Calculated properties

1. TaCr2C2 (space group R-3m): MACE-MPA-0 (machine-learned potential) B0 261 GPa
2. TaCo6Ag5 (space group #65): r²SCAN calculated density 10.29 g/cm³, avg. NN distance rNN 2.664 Å, a 3.877 Å, lattice parameter b 11.34 Å, lattice parameter c 7.883 Å, avg. 1NN shell distance (Ag site) 2.809 Å
3. MnPd2Al4 (space group #166), ferromagnetic (0001) sheets with alternating magnetization: r²SCAN DOS within ~0.4 eV of EF 0.405 states/eV per atom, largest single-site spin moment (m_max) 3.305 μB
4. VRe8 (space group I4/mmm), on the lattice of VW8: GGA-PBEsol computed band-gap energy 0.00 eV